[DFT-PBEsol] (Ga, Ta) co-doped CaTiO₃ perovskite (1 Ga and 1 Ta on Ti sites per 8 f.u.), space group P1, fully optimized lattice, most stable atomic arrangement found (remark: not checked against measurements): wavenumber of the lowest-lying optic mode at the Brillouin-zone centre (40-atom cell, no LO–TO splitting) = 49 1/cm, frequency of the highest zone-center optical mode (40 atoms per cell, no LO/TO splitting) = 835 1/cm
[DFT-PBEsol] perovskite-type KTaO₃ in which sodium replaces 2 of the potassium atoms in 8 formula units, one SQS realization, zero-stress geometry, s.g. P4/mmm (remark: not checked against measurements): wavenumber of the lowest-lying optic mode at the Brillouin-zone centre (40-atom cell, no LO–TO splitting) = 53 1/cm, frequency of the highest zone-center optical mode (40 atoms per cell, no LO/TO splitting) = 934 1/cm
[DFT-PBEsol] BaTiO₃ in the perovskite structure with 1 Sr and 1 Hf substituting for Ba and Ti, respectively, per 8 f.u., one SQS realization, zero-stress geometry, s.g. R3m (remark: not checked against measurements): wavenumber of the lowest-lying optic mode at the Brillouin-zone centre (40-atom cell, no LO–TO splitting) = 92 1/cm, frequency of the highest zone-center optical mode (40 atoms per cell, no LO/TO splitting) = 803 1/cm